Calculated properties

Crystal, Symmetry, System, Method, Calculated LDA band gap [eV]
Y2SbAs, R-3m, compare: mixture, LDA, 0.00